Simulation summary

HSE06 gives the (001) O6 Ta2 W1 surface (P42/mnm) (12.7 Å film) a work function φ of 3.73 eV.

r2SCAN gives the (010) Ag3 F2 S1 surface (Immm) (9.8 Å film) a work function φ of 5.31 eV.

LDA predicts that the (110) Ag1 Pd1 Sc2 surface (P4/mmm) (9.4 Å film) has a work function φ of 3.71 eV.

PBEsol predicts that the (001) surface of Mg6Sn5Bi (Immm) (14.5 Å film) (remark: doubtful) has a work function φ of 3.85 eV.

HSE03 predicts that the (110) Al5 In1 surface (P4/mmm) (6.3 Å film) (remark: doubtful) has a work function φ of 4.45 eV.

HSE06 predicts that the (110) surface of Zr2NbPd (P4/mmm) (4.7 Å film) has a work function φ of 3.76 eV.

r2SCAN gives a (10-10)-oriented film of Au2 Ca1 Mg1 (about 9 Å thick (on the ordered crystal's own axes)) a work function φ of 3.20 eV.

HSE06 predicts that the (11-20) Mg8 Pt6 Sc1 surface (R-3) (7.7 Å film) has a work function φ of 3.91 eV.

PBEsol predicts that a (110) film of MgYPt2 (about 7 Å thick, with In for the outermost Mg) has a work function φ of 3.96 eV.

LDA predicts that the (010) Au4 Ba3 surface (Immm) (11.7 Å film) has a work function φ of 2.17 eV.

PBEsol gives the (001) Br2 Cs2 I4 Nb1 surface (C2/m) (13.1 Å film) a work function φ of 4.16 eV.

rVV10 predicts that a sheet of TaSn3S2Se6 (P2/m) (1 layer) (remark: doubtful) has a work function φ of 5.58 eV.

r2SCAN predicts that the (110) surface of TaMo (P4mm) (9.0 Å film) has a work function φ of 4.62 eV.

vdW-DF2 gives a (100)-oriented film of Ag1 Hf1 Zn1 (about 8 Å thick (on the ordered crystal's own axes)) a work function φ of 4.24 eV.

SOGGA predicts that a (100)-oriented film of Ni1 S2 (about 9 Å thick, with Te for the outermost S) has a work function φ of 4.32 eV.

r2SCAN gives the (110) Ni4 Pd4 Pt1 surface (I4/mmm) (11.3 Å film) a work function φ of 4.90 eV.